Computed values

We ran HSE06 on cubic rhenium ruthenium rhodium germanide (ReRuRhGe) in F-43m, No. 216 and found that its calculated bandgap is 0.00 eV.

When rhombohedral Ge3C in R-3m, No. 166 (+1.6% biaxial strain in the (0001) plane) is calculated with HSE06, the calculated bandgap is 0.00 eV.

When rhombohedral In2O3 (indium(III) oxide) in R-3, No. 148 is calculated with LDA (VWN), the calculated bandgap is 1.13 eV. As measured, In2O3 (cubic, Ia-3) has a band gap of 2.8 eV.

We ran HSE06 on monoclinic Cd3BiClI2 in Pm, No. 6 and found that its calculated bandgap is 0.65 eV.

We ran r2SCAN on cubic FrCsAgTlCl6 in F-43m, No. 216 (remark: doubtful: the gap is so narrow that the bands may be crossed or inverted) and found that its calculated bandgap is 0.08 eV.

When rhombohedral ordered In0.5Al0.5As0.75Sb0.25 in R3m, No. 160 (+3% uniaxial strain along [1-100]) is calculated with rev-vdW-DF2, the calculated bandgap is 0.00 eV.

When rhombohedral ordered SnSe0.75Te0.25 in R-3m, No. 166 (+1.5% biaxial strain in the (0001) plane) is calculated with GAM (remark: doubtful: so small a gap may close between the k-points), the calculated bandgap is 0.03 eV.

We ran PBEsol on triclinic ordered Ta0.5Nb0.5AsP in P1, No. 1 and found that its calculated bandgap is 0.00 eV.